DFT results

[DFT-r2SCAN] complex of one oxygen vacancy and 2 hydrogen atoms near the a-Al2O3/a-InGa3Zn2O8 interface, z = 5.2 Å into amorphous Al2O3, with z = 0 at interface 1 (remark: one site in one model; a lower structure may be missing; the passivant doesn't stay bonded at the defect; not checked against measurements): binding energy (positive if bound) relative to 2 separate atoms of interstitial H 4.1 Å into the amorphous Al2O3 (Fermi level at the VBM of amorphous InGa3Zn2O8) = 0.11 eV, binding energy (positive if bound) relative to 2 separate atoms of interstitial H 4.1 Å into the amorphous Al2O3 (Fermi level at mid-gap of amorphous InGa3Zn2O8) = 0.11 eV
[DFT-r2SCAN] amorphous In-Ga-Zn oxide (In:Ga:Zn = 1:1:2), Zn atom (bonded to 4 O; 3.01 Å from the defect) at an O vacancy holding one H (charge -1; as H on metal; the missing O was bonded to 2 Ga and 1 Zn; nearest metals Ga at 1.6 Å, Zn at 2.0 Å, In at 3.0 Å, Zn at 3.2 Å and Zn at 3.4 Å) (remark: such values missed their lab check; a learned potential made the glass; it may ionize in a larger cell; metals trap two of the electrons, and in HSE06 such forms are almost never as stable as charge +1; includes a lasting rearrangement of the glass): quadrupole coupling C_Q of ⁶⁷Zn = 31.9 MHz, field-gradient asymmetry η = 0.59
[HSE06 ΔSCF] layer of (100)-oriented o-Hf0.5Zr0.5O2 with an amorphous SiO2 underlayer, O atom (bonded to 1 Si at 1.61 Å and 1 Zr at 2.06 Å with an angle of 122°; 2.5 Å from the defect's centre; 0.5 Å into the amorphous SiO2 from the interface) at an O vacancy (charge -2; 1.8 Å into the orthorhombic Hf0.5Zr0.5O2 from the interface) in a stack (remark: atoms' shifts narrowly missed their lab check; one small model of the interface; the alloy is an ordered stand-in; includes this model's interface dipole): core-level O 1s binding-energy shift (relative to the mean line inside the orthorhombic Hf0.5Zr0.5O2 without the defect) = -0.95 eV
[LC-ωPBE-D3(BJ)/SMD//B3LYP-D4] the aqueous reaction H2O2 + Ti(OH)3(NHTi(OH)3) → Ti(OH)3(OOH) + Ti(OH)3(NH2), undissociated molecules at 1 mol/L in pure water, no explicit solvent (remark: checked against only a few measurements): Gibbs energy of reaction at 25 °C = -71.2 kJ/mol